First-principles data

Crystal & System & Method & Remark & Result \\
\hline
underdense amorphous InGaZnO4 of density 5.24 g/cm³ & O atom (bonded to 1 In, 1 Ga and 1 Zn; 2.00 Å from the defect) at an O vacancy holding two H (charge +2; as one H on metal and a hydroxyl; the missing O was bonded to 1 In, 1 Ga and 1 Zn; nearest metals Ga at 1.6 Å, Zn at 2.0 Å, Zn at 3.0 Å, In at 3.0 Å and In at 3.6 Å) & r²SCAN & such values missed their lab check; a learned potential made the glass & nuclear quadrupole coupling constant C_Q of ¹⁷O 3.95 MHz; EFG tensor asymmetry 0.51 \\
a-In–Ga–Zn–O with cation ratio In:Ga:Zn = 3:1:2 & O atom (bonded to 1 In and 2 Zn; 3.07 Å from the defect) at an O vacancy holding two H (charge +2; as one H on metal and a hydroxyl; the missing O was bonded to 4 In; nearest metals In at 2.0 Å, In at 2.2 Å, In at 2.3 Å, In at 2.5 Å and Ga at 3.5 Å) & HSE06 on r²SCAN geometries & such values missed their lab check; a learned potential made the glass; includes a lasting rearrangement of the glass & nuclear quadrupole coupling constant C_Q of ¹⁷O 4.74 MHz \\